When GaPd4Ge (No. 62) is calculated with r2SCAN, the shear modulus is 38 GPa and the Young's modulus is 105 GPa.
We ran r2SCAN+rVV10 on SrGe2 (No. 164) and found that its bulk elastic modulus is 54 GPa.